Compound & Symmetry & Theory & Largest local moment [μB] & μ_0M_s [T] & Energetic preference for ferromagnetism over the lowest-lying alternative ordering [meV per magnetic atom] \\
\hline
PbMnZrO₅ & P4₂/nmc, tetragonal & r2SCAN+U+rVV10 & 2.56 & 0.00 & -22 \\